First-principles data

Q: What does HSE06 hybrid DFT give for the C self-interstitial (C<sub>i</sub>) in 4H-silicon carbide (4H polytype, charge 0, spin 1, about Cs symmetry, nucleus: Si with 4 C at 1.78 to 1.88 Å, 2.56 Å from the atom with the most spin) (remark: the isotropic part lacks core polarization)?
A: The eigenvalue of A(²⁹Si) closest to zero is -41.2 MHz, the intermediate-magnitude principal value of the ²⁹Si hyperfine tensor is -44.0 MHz and the ²⁹Si A-tensor eigenvalue of greatest magnitude is -53.0 MHz.

Task: estimate the PBEsol + transition-state theory with r²SCAN vibrations result for the aluminum vacancy on the aluminum-terminated (111) face of NiAl in the CsCl structure (lowest-energy termination, no surface reconstruction) (remark: the same calculation in r2SCAN missed its lab check on pure metals' adatoms; this ideal face wouldn't be stable in equilibrium).
Answer: log10 of the defect diffusivity in cm²/s at 300 °C -10.8, log10 surface mass diffusivity δD [cm³/s], stoichiometric crystal, 100 °C -31.8, log10 surface mass diffusivity δD [cm³/s], stoichiometric crystal, 300 °C -24.0 and log10 surface mass diffusivity δD [cm³/s], stoichiometric crystal, 400 °C -21.8

Task: estimate the harmonic transition-state theory on optB88-vdW//rev-vdW-DF2 result for the splitting of surface-bound BH<sub>2</sub>N(C(CH<sub>3</sub>)(NCH<sub>3</sub>))(CH<sub>3</sub>) into surface-bound BHN(C(CH<sub>3</sub>)(NCH<sub>3</sub>))(CH<sub>3</sub>) and one hydrogen adatom on the (0001) face of cobalt (remark: the same calculation in rev-vdW-DF2 missed its lab check on barriers).
Answer: log₁₀ of the forward rate constant k<sub>f</sub> (s⁻¹) at 200 °C 10.1, log₁₀ of the forward rate constant k<sub>f</sub> (s⁻¹) at 300 °C 10.6, log₁₀ of the forward rate constant k<sub>f</sub> (s⁻¹) at 400 °C 11.0, lg(k<sub>rev</sub>/s⁻¹) at 300 °C, site-normalised, unit coverages 11.6 and reactive sticking coefficient at 300 °C (log10) 0.0

Q: What does r²SCAN+rVV10 give for antipolar orthorhombic (Pbca) ZrO2 with Sc on 6.25% of the cation sites and compensating vacancies on 1.56% of the O sites (clamped to the polar phase's (111) plane at -1% biaxial strain, in its own lowest orientation, one quasi-random Zr30Sc2O63 cell) (remark: not checked against measurements)?
A: The ΔE vs. polar Pca21 film is -12.8 meV per formula unit.

Task: estimate the scalar-relativistic CCSD(T) result for a free pair of neutral cadmium and bismuth atoms (most stable electronic state found, E = 0 for the dissociated atoms) (remark: not checked against measurements).
Answer: interaction energy at a separation of 0.9 Å 548.2 eV, interaction energy at a separation of 1 Å 351.3 eV and interaction energy at a separation of 1.1 Å 227.2 eV

Q: What does LAK on r²SCAN geometries give for InGaZnO4 (R3m) with Sc on 25% of the Ga sites (3.1×10²¹ cm⁻³) (crystal with Ga and Zn in separate layers, periodic array of neutral dopants, at the undoped r2SCAN lattice, no spin-orbit coupling) (remark: not checked against measurements)?
A: The mean energy of the Sc d level in the conduction band relative to the VBM is 5.63 eV, the E<sub>min</sub> − E<sub>VBM</sub> for the Sc d level in the conduction band is 5.06 eV, the highest energy of the Sc d manifold in the CB relative to the VB edge is 6.05 eV, the filling fraction of the Sc d band within the conduction band is 0.0 % and the Sc-projected weight of the Sc d resonance in the conduction band is 68 %.

Q: What does r2SCAN meta-GGA give for an extra Cu atom in borosilicate glass with four B to 15 Si (charge +2, Fermi level at mid-gap, mean over cells' lowest sites) (remark: not checked against measurements; the glass is a bond-switching model)?
A: The solution energy relative to bulk Cu is 5.26 eV and the solution energy with a gas-phase Cu atom as reference is 1.36 eV.

Q: What does r²SCAN+rVV10 give for the reaction HfCp(NMe2)3 → C11H22HfN3* + H* (by C-H scission; HfCp(NMe2)3 = (cyclopentadienyl)tris(dimethylamido)hafnium) at a full inhibitor layer of 3-hexyne (bound by hexyne → C6H9* + ½ H2; 2.7 per nm²) on bare Cu(111) surface (1.48 nm² of surface per supercell) (remark: not checked against measurements; an unconfirmed saddle; the inhibitors move aside, over an unknown barrier)?
A: The apparent activation energy relative to the separated reactants is 0.87 eV, the activation energy from the adsorbed state is 1.72 eV and the ΔE<sub>TS</sub>, inhibited minus uninhibited surface, each at its best site is 1.52 eV.

Task: estimate the rev-vdW-DF2 result for Co(tmeda) adsorbed on Co/Si-terminated CoSi2(110) (tmeda: tetramethylethylenediamine).
Answer: net atoms-in-molecules (AIM) charge of the adsorbate 0.15 e, Δφ on adsorption at 1.21 nm² per adsorbate -1.56 eV and upper end of the adsorbate's harmonic vibrational spectrum 3033 cm-1

Task: estimate the rev-vdW-DF2 result for the reaction AlH(CH3)2* + TiBr4* → AlH(CH3)2Br* + TiBr3* on Al-terminated γ-TiAl(110) (remark: this method missed its lab check; the barrier may be too low, as DFT didn't follow the whole path).
Answer: reaction barrier referenced to the separately adsorbed reactants 1.38 eV

Q: What does LAK on r²SCAN geometries give for a Ga atom (bonded to 5 O; 2.94 Å from the defect) at interstitial H (charge -1; as H on metal; nearest metals Ga at 1.5 Å, Ga at 2.9 Å, Ga at 2.9 Å, Ga at 3.0 Å and Ga at 3.3 Å) in amorphous Ga<sub>2</sub>O<sub>3</sub> (a-Ga<sub>2</sub>O<sub>3</sub>) (remark: such values missed their lab check; a learned potential made the glass; usually not the lowest form at this charge; the sign means little, as η is near 1)?
A: The ⁷¹Ga QCC (C_Q) is -12.6 MHz.

Task: estimate the HSE06 on r²SCAN geometries result for an O atom (bonded to 4 Zn; 2.76 Å from the defect) at an O vacancy holding two H (charge +2; as one H on metal and a hydroxyl; the missing O was bonded to 2 In and 1 Zn; nearest metals In at 2.0 Å, Zn at 2.5 Å, Zn at 2.8 Å, Zn at 3.7 Å and Ga at 4.0 Å) in low-density amorphous structure of InGaZnO<sub>4</sub> at 4.75 grams per cubic centimetre (remark: such values missed their lab check; a learned potential made the glass; includes a lasting rearrangement of the glass).
Answer: oxygen-17 quadrupolar coupling C_Q 2.35 MHz

Task: estimate the harmonic transition-state theory on optB88-vdW//rev-vdW-DF2 result for the reaction CHOH* → CH* + OH* on W(110) (remark: the same calculation in rev-vdW-DF2 missed its lab check on barriers).
Answer: log₁₀ of the forward rate constant k<sub>f</sub> (s⁻¹) at 200 °C 13.0, log₁₀ of the forward rate constant k<sub>f</sub> (s⁻¹) at 300 °C 13.1, log₁₀ of the forward rate constant k<sub>f</sub> (s⁻¹) at 400 °C 13.1 and lg(k<sub>rev</sub>/s⁻¹) at 300 °C, site-normalised, unit coverages -6.7

Task: estimate the ωB97M-V//r²SCAN+rVV10 result for atomic N adsorbed on hydroxylated α-Al2O3(0001), with 15.3 bridging OH per nm² (coverage 0.73 per nm², reacted: NH (with H from the surface, on O)) (remark: not checked against measurements; other products may be lower).
Answer: ΔE<sub>ads</sub>, reactive, from the gas phase (exothermic < 0) -1.85 eV

Q: What does HSE06-D3(BJ)//r²SCAN+rVV10 with a ωB97M-V cluster correction give for the reaction NH3(g) → NH2* + H* (dissociative adsorption) at two bonded surface atoms (bare Si and bare Si) on Si(110) with H termination away from the reaction site (slab model with a 1.25 nm² lateral cell) (remark: not checked against measurements)?
A: The ΔE<sub>ads</sub> before reaction (negative if bound) is -1.60 eV and the overall reaction energy, from the separated reactants to the product is -2.51 eV.

Q: What does PBE0-D3(BJ) give for the gas-phase reaction Zr(CH3)2Cp2 → Zr(CH2)Cp2 + CH4 (remark: not checked against measurements)?
A: The ΔH<sub>r</sub>(T = 298 K) is 149.0 kJ mol⁻¹ and the entropy of reaction at 298 K and 1 bar is 138 J/(mol K).